DFT results

Within optB88-vdW//rev-vdW-DF2, CH3 adsorbed on Ru(0001) precovered with 2.5 acac per nm² (1.59 nm² cell, acac: acetylacetonate) (remark: the same calculation in rev-vdW-DF2 missed its lab check on clean surfaces; the clean surface's cell may differ in width) is found to have an adsorption energy difference from the bare surface (positive if weaker) of 0.03 eV.